Computed values

AgZn₃(CO₃)₄ (C2); r2SCAN and HSE06; static k value: 11.2
Cu₂FeCrO₄ (P3̄m1); r2SCAN+U and HSE06; static k value: 10.8
Sr6Bi2O11 (P1); DFT (r2SCAN); static k value: 12.9
tetragonal spinel Cu₂GeO₄; PBEsol+U; static k value: 11.1
LaMo₃(BO₃)₄ (R32); r2SCAN+U and HSE06; static k value: 11.6
Ag₂CdSiSe₄ (I4̄2m); r2SCAN and r2SCAN+rVV10; static k value: 10.2
CuNbO3F (P-1); r2SCAN and HSE06; static k value: 12.2
Mg₃CdTe₄ (P4̄m2); r2SCAN and r2SCAN+rVV10; static k value: 7.9
MgSnSb2 (I-42d); r2SCAN and r2SCAN+rVV10; static k value: 13.6
CrWO₃ (P2₁/c); r2SCAN+U and HSE06; static k value: 14.0
Zn₄Se₃S (R3m); DFT (r2SCAN); static k value: 9.3
CaMgS₂ (R3̄m); DFT (r2SCAN); static k value: 12.7
Sr₂PdHfO₆ (P2₁/c); DFT (r2SCAN); static k value: 21.0
RbAlF4 (P4/mmm); DFT (r2SCAN); static k value: 6.6
HfO2 (Pbca); DFT (r2SCAN); static k value: 18.1 [measured: HfO2 (phase not stated): static permittivity = 25 (gate dielectric)]
BiIn₂Se₄ (P4/nnc); r2SCAN and r2SCAN+rVV10; static k value: 16.7
Ag₃NSeO₃ (R3c); DFT (r2SCAN); static k value: 8.9
wurtz-stannite Ag₂ZnSiS₄; DFT (r2SCAN); static k value: 8.5
SrTi4(AsO4)6 (R-3); DFT (r2SCAN); static k value: 17.3
K₃Pb₂Cl₈ (P1̄); r2SCAN+rVV10 and HSE06; static k value: 7.9
Fe2P2O7 (P21/c); r2SCAN+U and HSE06; static k value: 9.5
Cu3PSe3S (Cm); DFT (r2SCAN); static k value: 14.3
InNb₃O₉ (P2₁); DFT (r2SCAN); static k value: 48.7
Bi₇O₅F₁₁ (C2); DFT (r2SCAN); static k value: 32.5